Relaxed structures from a DFT study of an adlayer of atomic Al on Al/Cu-terminated η2-CuAl(001) (axes b < c < a)

They can include metastable forms and reference structures, such as a clean host or a free molecule. Learned potentials proposed many of the starting structures, and made any amorphous part.

A slab (Al75Cu55), relaxed in rev-vdW-DF2 with the first 80 atoms held:
130
Lattice="11.861 0 0 -5.7262 10.3872 0 0 0 27.5" pbc="T T F"
Al 3.222 1.439 6
Cu 5.719 1.651 6.026
Al -0.295 3.516 6
Cu 2.202 3.728 6.026
Al 8.048 5.594 6
Cu -1.315 5.806 6.026
Al 4.531 7.671 6
Cu 7.028 7.883 6.026
Al 1.013 9.749 6
Cu 3.511 9.961 6.026
Al 8.217 1.863 6.053
Al 4.699 3.94 6.053
Al 1.182 6.018 6.053
Al -2.335 8.095 6.053
Al 6.008 10.173 6.053
Cu 1.074 1.818 7.314
Cu 9.417 3.895 7.314
Cu 5.9 5.973 7.314
Cu 2.382 8.05 7.314
Cu -1.135 10.128 7.314
Cu 10.333 1.429 7.399
Cu 6.815 3.507 7.399
Cu 3.298 5.584 7.399
Cu -0.219 7.662 7.399
Cu -3.737 9.739 7.399
Al 5.745 1.694 8.638
Al 2.228 3.772 8.638
Al -1.29 5.849 8.638
Al 7.054 7.926 8.638
Al 3.536 10.004 8.638
Al 2.954 0.985 8.86
Al -0.563 3.063 8.86
Al 7.78 5.14 8.86
Al 4.263 7.217 8.86
Al 0.745 9.295 8.86
Al 0.163 0.276 9.083
Al 8.507 2.353 9.083
Al 4.989 4.431 9.083
Al 1.472 6.508 9.083
Al -2.046 8.586 9.083
Cu 7.436 0.541 10.321
Cu 3.919 2.618 10.321
Cu 0.401 4.696 10.321
Cu -3.116 6.773 10.321
Cu 5.227 8.851 10.321
Cu 4.834 0.152 10.406
Cu 1.317 2.229 10.406
Cu -2.201 4.307 10.406
Cu 6.143 6.384 10.406
Cu 2.625 8.462 10.406
Al 9.552 0.107 11.668
Cu 0.189 0.319 11.694
Al 2.686 0.531 11.72
Al 6.035 2.185 11.668
Cu 8.532 2.397 11.694
Al -0.832 2.608 11.72
Al 2.517 4.262 11.668
Cu 5.015 4.474 11.694
Al 7.512 4.686 11.72
Al -1 6.34 11.668
Cu 1.497 6.551 11.694
Al 3.995 6.763 11.72
Al -4.518 8.417 11.668
Cu -2.02 8.629 11.694
Al 0.477 8.841 11.72
Cu 7.404 0.486 12.982
Cu 3.886 2.564 12.982
Cu 0.369 4.641 12.982
Cu -3.148 6.718 12.982
Cu 5.195 8.796 12.982
Cu 4.802 0.097 13.067
Cu 1.284 2.175 13.067
Cu -2.233 4.252 13.067
Cu 6.111 6.33 13.067
Cu 2.593 8.407 13.067
Al 0.214 0.362 14.305
Al 8.557 2.44 14.305
Al 5.04 4.517 14.305
Al 1.523 6.595 14.305
Al -1.995 8.672 14.305
Al -1.229 5.94 14.431
Al 5.751 1.778 14.486
Al 3.608 10.043 14.5
Al 2.256 3.815 14.559
Al 7.064 7.979 14.551
Al 0.769 9.318 14.703
Al 2.994 1.034 14.799
Al -0.551 3.13 14.787
Al 7.822 5.189 14.783
Al 4.289 7.265 14.828
Cu 7.641 0.88 15.967
Cu 10.28 1.264 16.03
Cu 6.687 3.39 15.992
Cu -0.293 7.515 15.951
Cu -3.83 9.623 16.042
Cu 4.106 2.985 16.139
Cu 0.645 5.051 16.144
Cu 3.235 5.428 16.083
Cu -2.93 7.166 16.111
Cu 5.474 9.207 16.194
Al -1.595 5.347 17.045
Al 8.817 2.911 17.116
Al -1.671 9.12 17.235
Al 5.583 1.333 17.28
Al 1.761 7.095 17.305
Cu 0.791 9.412 17.259
Al 3.275 9.659 17.312
Cu 7.815 5.201 17.404
Al 0.507 0.859 17.458
Cu 3.05 1.05 17.492
Cu -0.515 3.125 17.451
Al 1.963 3.343 17.485
Al 5.336 4.961 17.517
Cu 4.284 7.31 17.486
Al 6.838 7.486 17.518
Al 10.01 1.398 19.043
Al 0.317 5.224 19.005
Al -2.492 7.024 19.026
Al -3.713 9.531 19.044
Al 4.165 2.871 19.113
Al 6.943 3.088 19.106
Al 3.058 5.407 19.122
Al 5.396 9.28 19.105
Al 7.36 0.331 19.371
Al 0.064 8.082 19.367
Al -2.148 4.108 19.547
Al 4.521 0.195 19.697
Al 2.809 8.196 19.761
Al 7.42 5.537 20.01
Al 5.112 6.816 20.088

A slab (Al78Cu55), relaxed in rev-vdW-DF2 with the first 80 atoms held:
133
Lattice="11.861 0 0 -5.7262 10.3872 0 0 0 27.5" pbc="T T F"
Al 3.222 1.439 6
Cu 5.719 1.651 6.026
Al -0.295 3.516 6
Cu 2.202 3.728 6.026
Al 8.048 5.594 6
Cu -1.315 5.806 6.026
Al 4.531 7.671 6
Cu 7.028 7.883 6.026
Al 1.013 9.749 6
Cu 3.511 9.961 6.026
Al 8.217 1.863 6.053
Al 4.699 3.94 6.053
Al 1.182 6.018 6.053
Al -2.335 8.095 6.053
Al 6.008 10.173 6.053
Cu 1.074 1.818 7.314
Cu 9.417 3.895 7.314
Cu 5.9 5.973 7.314
Cu 2.382 8.05 7.314
Cu -1.135 10.128 7.314
Cu 10.333 1.429 7.399
Cu 6.815 3.507 7.399
Cu 3.298 5.584 7.399
Cu -0.219 7.662 7.399
Cu -3.737 9.739 7.399
Al 5.745 1.694 8.638
Al 2.228 3.772 8.638
Al -1.29 5.849 8.638
Al 7.054 7.926 8.638
Al 3.536 10.004 8.638
Al 2.954 0.985 8.86
Al -0.563 3.063 8.86
Al 7.78 5.14 8.86
Al 4.263 7.217 8.86
Al 0.745 9.295 8.86
Al 0.163 0.276 9.083
Al 8.507 2.353 9.083
Al 4.989 4.431 9.083
Al 1.472 6.508 9.083
Al -2.046 8.586 9.083
Cu 7.436 0.541 10.321
Cu 3.919 2.618 10.321
Cu 0.401 4.696 10.321
Cu -3.116 6.773 10.321
Cu 5.227 8.851 10.321
Cu 4.834 0.152 10.406
Cu 1.317 2.229 10.406
Cu -2.201 4.307 10.406
Cu 6.143 6.384 10.406
Cu 2.625 8.462 10.406
Al 9.552 0.107 11.668
Cu 0.189 0.319 11.694
Al 2.686 0.531 11.72
Al 6.035 2.185 11.668
Cu 8.532 2.397 11.694
Al -0.832 2.608 11.72
Al 2.517 4.262 11.668
Cu 5.015 4.474 11.694
Al 7.512 4.686 11.72
Al -1 6.34 11.668
Cu 1.497 6.551 11.694
Al 3.995 6.763 11.72
Al -4.518 8.417 11.668
Cu -2.02 8.629 11.694
Al 0.477 8.841 11.72
Cu 7.404 0.486 12.982
Cu 3.886 2.564 12.982
Cu 0.369 4.641 12.982
Cu -3.148 6.718 12.982
Cu 5.195 8.796 12.982
Cu 4.802 0.097 13.067
Cu 1.284 2.175 13.067
Cu -2.233 4.252 13.067
Cu 6.111 6.33 13.067
Cu 2.593 8.407 13.067
Al 0.214 0.362 14.305
Al 8.557 2.44 14.305
Al 5.04 4.517 14.305
Al 1.523 6.595 14.305
Al -1.995 8.672 14.305
Al 3.605 10.096 14.445
Al 2.295 3.808 14.52
Al -1.299 5.872 14.525
Al 7.082 8.001 14.528
Al 5.756 1.734 14.561
Al -0.531 3.11 14.747
Al 0.797 9.341 14.688
Al 2.978 1.028 14.828
Al 7.794 5.187 14.78
Al 4.274 7.262 14.804
Cu -0.316 7.554 15.868
Cu 10.27 1.304 15.96
Cu 6.731 3.37 16.044
Cu 0.585 5.07 15.989
Cu 7.669 0.93 16.118
Cu 3.184 5.412 16.067
Cu -2.882 7.128 16.061
Cu -3.803 9.57 16.107
Cu 4.155 2.943 16.199
Cu 5.465 9.241 16.197
Al 3.177 9.375 17.048
Cu 0.76 9.397 17.18
Al 0.481 0.945 17.274
Al 8.857 2.836 17.27
Cu -0.564 3.313 17.323
Al 1.638 7.022 17.335
Al 6.8 7.432 17.335
Al 1.959 3.442 17.376
Al 5.315 4.946 17.416
Cu 7.994 5.202 17.377
Cu 4.292 7.213 17.414
Al -1.643 9.057 17.449
Cu 2.986 1.064 17.507
Al 5.581 1.259 17.574
Al -1.207 5.979 17.64
Al -3.939 9.371 18.927
Al 8.175 0.729 18.99
Al 5.144 9.489 18.968
Al 6.921 3.572 19.106
Al 3.029 5.423 19.135
Al 4.106 2.889 19.152
Al 10.65 1.824 19.341
Al -2.262 4.33 19.487
Al 0.411 9.385 19.641
Al 0.461 4.017 19.672
Al 7.828 6.432 19.688
Al 2.874 8.18 19.668
Al 1.619 1.632 19.772
Al 0.55 6.625 19.82
Al 5.237 6.85 19.838
Al -1.83 7.881 19.951
Al 3.818 0.284 20.293
Al 6.141 1.592 20.644

A slab (Al78Cu55), relaxed in rev-vdW-DF2 with the first 80 atoms held:
133
Lattice="11.861 0 0 -5.7262 10.3872 0 0 0 27.5" pbc="T T F"
Al 3.222 1.439 6
Cu 5.719 1.651 6.026
Al -0.295 3.516 6
Cu 2.202 3.728 6.026
Al 8.048 5.594 6
Cu -1.315 5.806 6.026
Al 4.531 7.671 6
Cu 7.028 7.883 6.026
Al 1.013 9.749 6
Cu 3.511 9.961 6.026
Al 8.217 1.863 6.053
Al 4.699 3.94 6.053
Al 1.182 6.018 6.053
Al -2.335 8.095 6.053
Al 6.008 10.173 6.053
Cu 1.074 1.818 7.314
Cu 9.417 3.895 7.314
Cu 5.9 5.973 7.314
Cu 2.382 8.05 7.314
Cu -1.135 10.128 7.314
Cu 10.333 1.429 7.399
Cu 6.815 3.507 7.399
Cu 3.298 5.584 7.399
Cu -0.219 7.662 7.399
Cu -3.737 9.739 7.399
Al 5.745 1.694 8.638
Al 2.228 3.772 8.638
Al -1.29 5.849 8.638
Al 7.054 7.926 8.638
Al 3.536 10.004 8.638
Al 2.954 0.985 8.86
Al -0.563 3.063 8.86
Al 7.78 5.14 8.86
Al 4.263 7.217 8.86
Al 0.745 9.295 8.86
Al 0.163 0.276 9.083
Al 8.507 2.353 9.083
Al 4.989 4.431 9.083
Al 1.472 6.508 9.083
Al -2.046 8.586 9.083
Cu 7.436 0.541 10.321
Cu 3.919 2.618 10.321
Cu 0.401 4.696 10.321
Cu -3.116 6.773 10.321
Cu 5.227 8.851 10.321
Cu 4.834 0.152 10.406
Cu 1.317 2.229 10.406
Cu -2.201 4.307 10.406
Cu 6.143 6.384 10.406
Cu 2.625 8.462 10.406
Al 9.552 0.107 11.668
Cu 0.189 0.319 11.694
Al 2.686 0.531 11.72
Al 6.035 2.185 11.668
Cu 8.532 2.397 11.694
Al -0.832 2.608 11.72
Al 2.517 4.262 11.668
Cu 5.015 4.474 11.694
Al 7.512 4.686 11.72
Al -1 6.34 11.668
Cu 1.497 6.551 11.694
Al 3.995 6.763 11.72
Al -4.518 8.417 11.668
Cu -2.02 8.629 11.694
Al 0.477 8.841 11.72
Cu 7.404 0.486 12.982
Cu 3.886 2.564 12.982
Cu 0.369 4.641 12.982
Cu -3.148 6.718 12.982
Cu 5.195 8.796 12.982
Cu 4.802 0.097 13.067
Cu 1.284 2.175 13.067
Cu -2.233 4.252 13.067
Cu 6.111 6.33 13.067
Cu 2.593 8.407 13.067
Al 0.214 0.362 14.305
Al 8.557 2.44 14.305
Al 5.04 4.517 14.305
Al 1.523 6.595 14.305
Al -1.995 8.672 14.305
Al 3.605 10.096 14.446
Al 2.295 3.808 14.52
Al -1.298 5.873 14.524
Al 7.082 8 14.528
Al 5.756 1.734 14.562
Al -0.531 3.111 14.746
Al 0.797 9.341 14.688
Al 2.978 1.028 14.828
Al 7.794 5.187 14.78
Al 4.274 7.262 14.805
Cu -0.315 7.554 15.869
Cu 10.27 1.304 15.961
Cu 6.731 3.371 16.042
Cu 0.584 5.07 15.988
Cu 7.67 0.929 16.118
Cu 3.184 5.412 16.067
Cu -2.882 7.128 16.061
Cu -3.802 9.569 16.107
Cu 4.154 2.943 16.198
Cu 5.466 9.241 16.197
Al 3.178 9.376 17.049
Cu 0.761 9.398 17.18
Al 0.482 0.944 17.273
Al 8.857 2.837 17.272
Cu -0.563 3.312 17.323
Al 1.638 7.021 17.335
Al 6.799 7.431 17.335
Al 1.959 3.442 17.377
Al 5.314 4.945 17.416
Cu 7.993 5.202 17.377
Cu 4.292 7.213 17.414
Al -1.641 9.059 17.448
Cu 2.987 1.063 17.507
Al 5.582 1.26 17.574
Al -1.208 5.977 17.64
Al -3.935 9.371 18.926
Al 8.175 0.73 18.991
Al 5.148 9.488 18.97
Al 6.922 3.574 19.109
Al 3.028 5.421 19.137
Al 4.107 2.886 19.152
Al 10.65 1.823 19.339
Al -2.259 4.33 19.491
Al 0.412 9.384 19.641
Al 0.462 4.014 19.675
Al 7.83 6.433 19.687
Al 2.876 8.181 19.667
Al 1.622 1.63 19.773
Al 0.551 6.624 19.82
Al 5.239 6.845 19.834
Al -1.828 7.882 19.953
Al 3.818 0.281 20.303
Al 6.142 1.588 20.642

A slab (Al78Cu55), relaxed in rev-vdW-DF2 with the first 80 atoms held:
133
Lattice="11.861 0 0 -5.7262 10.3872 0 0 0 27.5" pbc="T T F"
Al 3.222 1.439 6
Cu 5.719 1.651 6.026
Al -0.295 3.516 6
Cu 2.202 3.728 6.026
Al 8.048 5.594 6
Cu -1.315 5.806 6.026
Al 4.531 7.671 6
Cu 7.028 7.883 6.026
Al 1.013 9.749 6
Cu 3.511 9.961 6.026
Al 8.217 1.863 6.053
Al 4.699 3.94 6.053
Al 1.182 6.018 6.053
Al -2.335 8.095 6.053
Al 6.008 10.173 6.053
Cu 1.074 1.818 7.314
Cu 9.417 3.895 7.314
Cu 5.9 5.973 7.314
Cu 2.382 8.05 7.314
Cu -1.135 10.128 7.314
Cu 10.333 1.429 7.399
Cu 6.815 3.507 7.399
Cu 3.298 5.584 7.399
Cu -0.219 7.662 7.399
Cu -3.737 9.739 7.399
Al 5.745 1.694 8.638
Al 2.228 3.772 8.638
Al -1.29 5.849 8.638
Al 7.054 7.926 8.638
Al 3.536 10.004 8.638
Al 2.954 0.985 8.86
Al -0.563 3.063 8.86
Al 7.78 5.14 8.86
Al 4.263 7.217 8.86
Al 0.745 9.295 8.86
Al 0.163 0.276 9.083
Al 8.507 2.353 9.083
Al 4.989 4.431 9.083
Al 1.472 6.508 9.083
Al -2.046 8.586 9.083
Cu 7.436 0.541 10.321
Cu 3.919 2.618 10.321
Cu 0.401 4.696 10.321
Cu -3.116 6.773 10.321
Cu 5.227 8.851 10.321
Cu 4.834 0.152 10.406
Cu 1.317 2.229 10.406
Cu -2.201 4.307 10.406
Cu 6.143 6.384 10.406
Cu 2.625 8.462 10.406
Al 9.552 0.107 11.668
Cu 0.189 0.319 11.694
Al 2.686 0.531 11.72
Al 6.035 2.185 11.668
Cu 8.532 2.397 11.694
Al -0.832 2.608 11.72
Al 2.517 4.262 11.668
Cu 5.015 4.474 11.694
Al 7.512 4.686 11.72
Al -1 6.34 11.668
Cu 1.497 6.551 11.694
Al 3.995 6.763 11.72
Al -4.518 8.417 11.668
Cu -2.02 8.629 11.694
Al 0.477 8.841 11.72
Cu 7.404 0.486 12.982
Cu 3.886 2.564 12.982
Cu 0.369 4.641 12.982
Cu -3.148 6.718 12.982
Cu 5.195 8.796 12.982
Cu 4.802 0.097 13.067
Cu 1.284 2.175 13.067
Cu -2.233 4.252 13.067
Cu 6.111 6.33 13.067
Cu 2.593 8.407 13.067
Al 0.214 0.362 14.305
Al 8.557 2.44 14.305
Al 5.04 4.517 14.305
Al 1.523 6.595 14.305
Al -1.995 8.672 14.305
Al -1.221 5.941 14.445
Al 5.736 1.718 14.524
Al 2.256 3.845 14.528
Al 3.604 10.04 14.52
Al 7.064 7.967 14.562
Al 7.832 5.186 14.688
Al 0.777 9.343 14.747
Al 2.967 1.032 14.78
Al -0.552 3.107 14.805
Al 4.286 7.26 14.827
Cu 6.719 3.399 15.87
Cu 7.619 0.914 15.988
Cu -0.282 7.536 15.96
Cu -3.821 9.603 16.044
Cu 10.219 1.257 16.067
Cu 4.153 2.973 16.063
Cu 3.234 5.414 16.107
Cu -2.883 7.162 16.117
Cu 0.64 5.086 16.196
Cu 5.463 9.175 16.198
Al -1.648 5.222 17.048
Cu 7.797 5.242 17.179
Al 8.673 2.866 17.334
Al 1.974 3.278 17.336
Al 1.79 7.177 17.272
Al -1.696 9.067 17.272
Cu 0.745 9.544 17.325
Al 0.488 0.79 17.416
Cu 3.168 1.046 17.377
Cu -0.534 3.059 17.414
Al 3.268 9.674 17.376
Al 5.394 4.901 17.452
Cu 4.295 7.296 17.506
Al 5.826 1.821 17.639
Al 6.89 7.491 17.573
Al 3.102 5.222 18.924
Al 0.322 5.33 18.969
Al -2.377 6.962 18.993
Al 10.061 1.266 19.139
Al -3.631 9.808 19.109
Al 5.416 9.118 19.152
Al 0.101 8.053 19.342
Al 4.775 0.172 19.49
Al 7.442 5.236 19.639
Al 3.007 2.28 19.685
Al -1.954 4.027 19.664
Al 1.771 10.25 19.676
Al 7.578 2.475 19.818
Al 0.412 2.69 19.837
Al 2.933 7.866 19.772
Al 5.202 3.741 19.969
Al 5.122 6.516 20.331
Al 7.45 7.828 20.643

A slab (Al78Cu55), relaxed in rev-vdW-DF2 with the first 80 atoms held:
133
Lattice="11.861 0 0 -5.7262 10.3872 0 0 0 27.5" pbc="T T F"
Al 3.222 1.439 6
Cu 5.719 1.651 6.026
Al -0.295 3.516 6
Cu 2.202 3.728 6.026
Al 8.048 5.594 6
Cu -1.315 5.806 6.026
Al 4.531 7.671 6
Cu 7.028 7.883 6.026
Al 1.013 9.749 6
Cu 3.511 9.961 6.026
Al 8.217 1.863 6.053
Al 4.699 3.94 6.053
Al 1.182 6.018 6.053
Al -2.335 8.095 6.053
Al 6.008 10.173 6.053
Cu 1.074 1.818 7.314
Cu 9.417 3.895 7.314
Cu 5.9 5.973 7.314
Cu 2.382 8.05 7.314
Cu -1.135 10.128 7.314
Cu 10.333 1.429 7.399
Cu 6.815 3.507 7.399
Cu 3.298 5.584 7.399
Cu -0.219 7.662 7.399
Cu -3.737 9.739 7.399
Al 5.745 1.694 8.638
Al 2.228 3.772 8.638
Al -1.29 5.849 8.638
Al 7.054 7.926 8.638
Al 3.536 10.004 8.638
Al 2.954 0.985 8.86
Al -0.563 3.063 8.86
Al 7.78 5.14 8.86
Al 4.263 7.217 8.86
Al 0.745 9.295 8.86
Al 0.163 0.276 9.083
Al 8.507 2.353 9.083
Al 4.989 4.431 9.083
Al 1.472 6.508 9.083
Al -2.046 8.586 9.083
Cu 7.436 0.541 10.321
Cu 3.919 2.618 10.321
Cu 0.401 4.696 10.321
Cu -3.116 6.773 10.321
Cu 5.227 8.851 10.321
Cu 4.834 0.152 10.406
Cu 1.317 2.229 10.406
Cu -2.201 4.307 10.406
Cu 6.143 6.384 10.406
Cu 2.625 8.462 10.406
Al 9.552 0.107 11.668
Cu 0.189 0.319 11.694
Al 2.686 0.531 11.72
Al 6.035 2.185 11.668
Cu 8.532 2.397 11.694
Al -0.832 2.608 11.72
Al 2.517 4.262 11.668
Cu 5.015 4.474 11.694
Al 7.512 4.686 11.72
Al -1 6.34 11.668
Cu 1.497 6.551 11.694
Al 3.995 6.763 11.72
Al -4.518 8.417 11.668
Cu -2.02 8.629 11.694
Al 0.477 8.841 11.72
Cu 7.404 0.486 12.982
Cu 3.886 2.564 12.982
Cu 0.369 4.641 12.982
Cu -3.148 6.718 12.982
Cu 5.195 8.796 12.982
Cu 4.802 0.097 13.067
Cu 1.284 2.175 13.067
Cu -2.233 4.252 13.067
Cu 6.111 6.33 13.067
Cu 2.593 8.407 13.067
Al 0.214 0.362 14.305
Al 8.557 2.44 14.305
Al 5.04 4.517 14.305
Al 1.523 6.595 14.305
Al -1.995 8.672 14.305
Al -1.221 5.941 14.445
Al 5.736 1.718 14.524
Al 2.256 3.845 14.529
Al 3.604 10.04 14.52
Al 7.064 7.967 14.562
Al 7.831 5.186 14.688
Al 0.777 9.343 14.747
Al 2.967 1.032 14.78
Al -0.552 3.107 14.805
Al 4.286 7.26 14.827
Cu 6.719 3.399 15.87
Cu 7.619 0.915 15.988
Cu -0.282 7.535 15.96
Cu -3.821 9.603 16.044
Cu 10.219 1.257 16.067
Cu 4.153 2.974 16.063
Cu 3.234 5.415 16.108
Cu -2.883 7.162 16.117
Cu 0.64 5.086 16.196
Cu 5.463 9.175 16.199
Al -1.648 5.223 17.049
Cu 7.796 5.243 17.179
Al 8.673 2.866 17.334
Al 1.974 3.278 17.335
Al 1.79 7.178 17.272
Al -1.695 9.068 17.271
Cu 0.745 9.544 17.325
Al 0.488 0.791 17.416
Cu 3.168 1.047 17.378
Cu -0.534 3.059 17.414
Al 3.267 9.674 17.376
Al 5.394 4.901 17.453
Cu 4.295 7.296 17.507
Al 5.827 1.823 17.64
Al 6.891 7.491 17.574
Al 3.101 5.222 18.925
Al 0.322 5.332 18.97
Al -2.376 6.963 18.993
Al 10.063 1.268 19.137
Al -3.631 9.808 19.108
Al 5.415 9.119 19.152
Al 0.101 8.055 19.343
Al 4.775 0.173 19.489
Al 7.443 5.236 19.639
Al 3.007 2.281 19.685
Al -1.953 4.028 19.664
Al 1.771 10.252 19.673
Al 7.58 2.475 19.819
Al 0.413 2.692 19.838
Al 2.932 7.867 19.773
Al 5.202 3.74 19.969
Al 5.123 6.516 20.328
Al 7.449 7.828 20.642

A slab (Al80Cu55), relaxed in rev-vdW-DF2 with the first 80 atoms held:
135
Lattice="11.861 0 0 -5.7262 10.3872 0 0 0 27.5" pbc="T T F"
Al 3.222 1.439 6
Cu 5.719 1.651 6.026
Al -0.295 3.516 6
Cu 2.202 3.728 6.026
Al 8.048 5.594 6
Cu -1.315 5.806 6.026
Al 4.531 7.671 6
Cu 7.028 7.883 6.026
Al 1.013 9.749 6
Cu 3.511 9.961 6.026
Al 8.217 1.863 6.053
Al 4.699 3.94 6.053
Al 1.182 6.018 6.053
Al -2.335 8.095 6.053
Al 6.008 10.173 6.053
Cu 1.074 1.818 7.314
Cu 9.417 3.895 7.314
Cu 5.9 5.973 7.314
Cu 2.382 8.05 7.314
Cu -1.135 10.128 7.314
Cu 10.333 1.429 7.399
Cu 6.815 3.507 7.399
Cu 3.298 5.584 7.399
Cu -0.219 7.662 7.399
Cu -3.737 9.739 7.399
Al 5.745 1.694 8.638
Al 2.228 3.772 8.638
Al -1.29 5.849 8.638
Al 7.054 7.926 8.638
Al 3.536 10.004 8.638
Al 2.954 0.985 8.86
Al -0.563 3.063 8.86
Al 7.78 5.14 8.86
Al 4.263 7.217 8.86
Al 0.745 9.295 8.86
Al 0.163 0.276 9.083
Al 8.507 2.353 9.083
Al 4.989 4.431 9.083
Al 1.472 6.508 9.083
Al -2.046 8.586 9.083
Cu 7.436 0.541 10.321
Cu 3.919 2.618 10.321
Cu 0.401 4.696 10.321
Cu -3.116 6.773 10.321
Cu 5.227 8.851 10.321
Cu 4.834 0.152 10.406
Cu 1.317 2.229 10.406
Cu -2.201 4.307 10.406
Cu 6.143 6.384 10.406
Cu 2.625 8.462 10.406
Al 9.552 0.107 11.668
Cu 0.189 0.319 11.694
Al 2.686 0.531 11.72
Al 6.035 2.185 11.668
Cu 8.532 2.397 11.694
Al -0.832 2.608 11.72
Al 2.517 4.262 11.668
Cu 5.015 4.474 11.694
Al 7.512 4.686 11.72
Al -1 6.34 11.668
Cu 1.497 6.551 11.694
Al 3.995 6.763 11.72
Al -4.518 8.417 11.668
Cu -2.02 8.629 11.694
Al 0.477 8.841 11.72
Cu 7.404 0.486 12.982
Cu 3.886 2.564 12.982
Cu 0.369 4.641 12.982
Cu -3.148 6.718 12.982
Cu 5.195 8.796 12.982
Cu 4.802 0.097 13.067
Cu 1.284 2.175 13.067
Cu -2.233 4.252 13.067
Cu 6.111 6.33 13.067
Cu 2.593 8.407 13.067
Al 0.214 0.362 14.305
Al 8.557 2.44 14.305
Al 5.04 4.517 14.305
Al 1.523 6.595 14.305
Al -1.995 8.672 14.305
Al 2.284 3.881 14.436
Al 5.789 1.776 14.505
Al 7.106 7.955 14.535
Al 3.582 10.103 14.467
Al -1.281 5.868 14.556
Al 4.269 7.261 14.69
Al 2.979 1.049 14.791
Al -0.506 3.089 14.794
Al 7.802 5.202 14.832
Al 0.775 9.351 14.802
Cu 3.219 5.451 15.965
Cu -0.293 7.496 15.962
Cu 5.455 9.239 16.037
Cu -3.831 9.602 16.025
Cu 7.635 0.916 16.069
Cu 10.207 1.285 16.073
Cu 6.757 3.352 16.11
Cu 4.169 3.031 16.164
Cu 0.638 5.069 16.181
Cu -2.907 7.135 16.192
Al 1.867 3.108 16.996
Al 5.377 5.147 17.197
Cu 4.319 7.346 17.174
Al -1.69 9.104 17.248
Al 3.166 9.505 17.165
Al 5.521 1.25 17.31
Al 1.78 7.04 17.3
Cu 3.062 1.032 17.412
Cu -0.532 3.101 17.42
Al 0.499 0.703 17.501
Al 8.867 3.097 17.454
Cu 7.81 5.344 17.532
Al 6.785 7.758 17.538
Cu 0.742 9.304 17.506
Al -1.41 5.489 17.557
Al 9.957 1.013 18.666
Al 3.851 3.668 18.905
Al 1.226 4.887 18.943
Al 6.593 3.284 18.994
Al -2.914 7.212 19.02
Al 4.719 8.757 19.244
Al 3.608 6.26 19.35
Al -3.357 9.909 19.311
Al 7.014 0.476 19.488
Al 1.782 2.237 19.762
Al 1.885 8.231 19.77
Al -0.73 8.895 19.814
Al 4.364 1.246 19.877
Al 6.314 5.897 19.853
Al -0.779 3.301 20.019
Al 8.726 4.763 20.182
Al -0.757 6.14 20.221
Al -0.029 0.435 20.461
Al 8.627 2.182 20.644
Al 6.967 8.297 20.706
